Computed values

We ran GGA-PBEsol on LaAuGe in P63mc, No. 186 (P = 2 GPa) (remark: doubtful) and found that its near-Fermi-level density of states (DOS, window half-width ≈ 0.2 eV) is 0.157 states/eV per atom.
When TiMo3 in P2/m (on the lattice of WMo3) is calculated with DFT-LDA, the near-Fermi-level density of states (DOS, window half-width ≈ 0.2 eV) is 0.802 states/eV per atom and the average Fermi velocity is 4.600 10⁵ m/s.
When yttrium disilicide (YSi2) in P6/mmm, No. 191 is calculated with LAK, the near-Fermi-level density of states (DOS, window half-width ≈ 0.2 eV) is 0.542 states/eV per atom and the average Fermi velocity is 7.590 10⁵ m/s.
We ran r²SCAN on Nb2CSi in P-6m2, No. 187 (with the lattice vectors of W2CSi) and found that its near-Fermi-level density of states (DOS, window half-width ≈ 0.2 eV) is 0.506 states/eV per atom, its average Fermi velocity is 2.899 10⁵ m/s, its polarization-averaged intraband plasma energy is 3.345 eV, its unscreened plasma energy in the basal plane is 3.654 eV, its bare c-axis plasma frequency ωp,c is 2.619 eV and its directionally averaged resistivity–mean free path product is 14.59 10⁻¹⁶ Ω m².
When TaPd2 in Immm, No. 71 is calculated with GGA-PBEsol, the near-Fermi-level density of states (DOS, window half-width ≈ 0.2 eV) is 0.589 states/eV per atom, the average Fermi velocity is 5.238 10⁵ m/s, the polycrystalline shear modulus in the Voigt-Reuss-Hill approximation is 86.94 GPa, the Young's modulus (Voigt–Reuss–Hill average) is 232.0 GPa, the νH is 0.335 and the vL (polycrystal) is 4.948 km/s.
We ran GGA-PBE on TaAgCo2 in P4/mmm, No. 123 (with the lattice vectors of TaRuCo2) (remark: doubtful) and found that its near-Fermi-level density of states (DOS, window half-width ≈ 0.2 eV) is 0.310 states/eV per atom.
When NbCu3 in Pm-3m, No. 221 is calculated with GGA-PBEsol, the near-Fermi-level density of states (DOS, window half-width ≈ 0.2 eV) is 1.723 states/eV per atom and the average Fermi velocity is 2.037 10⁵ m/s.
When B20 PtAl in P213, No. 198 is calculated with r²SCAN (remark: doubtful), the near-Fermi-level density of states (DOS, window half-width ≈ 0.2 eV) is 0.158 states/eV per atom.
We ran DFT-LDA on NbTaMo2 in Cmmm, No. 65 and found that its near-Fermi-level density of states (DOS, window half-width ≈ 0.2 eV) is 0.634 states/eV per atom, its polarization-averaged intraband plasma energy is 7.815 eV and its directionally averaged resistivity–mean free path product is 6.863 10⁻¹⁶ Ω m².
When CuAl5 in P2/m is calculated with GGA-PBEsol, the near-Fermi-level density of states (DOS, window half-width ≈ 0.2 eV) is 0.384 states/eV per atom, the polarization-averaged intraband plasma energy is 9.460 eV and the directionally averaged resistivity–mean free path product is 6.867 10⁻¹⁶ Ω m².
We ran r²SCAN on LaPt5 in P6/mmm, No. 191 and found that its near-Fermi-level density of states (DOS, window half-width ≈ 0.2 eV) is 0.689 states/eV per atom.
We ran SCAN on columbium carbide (NbC) in P63/mmc, No. 194 and found that its near-Fermi-level density of states (DOS, window half-width ≈ 0.2 eV) is 0.445 states/eV per atom.